First-principles data

* TiPdSi (P6̄2m): HSE bulk modulus 181 GPa
* ZrFeGa₅ (P4/mmm): SOGGA 589 nm reflectivity 48.00 %, optical constant n at 589 nm 3.994, optical extinction coefficient at a wavelength of 589 nm 2.405, optical constant n at 193 nm 1.361, optical extinction coefficient at a wavelength of 193 nm 2.932
* InSc₄N₅ (I4/m): optB88-vdW hole conductivity effective mass (directional harmonic mean) 0.446 m_e
* Pd₆NiBi (P4/mmm): HSE (remark: doubtful) formation energy -0.3 eV per atom
* ZrTiN₂ (C2), (010) biaxial strain, ε = -3%: GGA-PBEsol atomic volume 10 Å3/atom
* PbSnTeSe (Pmm2), -1.5% uniaxial strain along [100]: CAM-B3LYP (remark: doubtful) calculated direct gap Eg,dir 2.790 eV
* Sc₄Se₃Te₃ (R3̄m), (0001) biaxial strain, ε = +1.5%: HSE06+D3 atomic volume 28 Å3/atom
* Cd₆S₂SeTe₃ (P3m1): GGA-PBEsol formation energy -0.4 eV per atom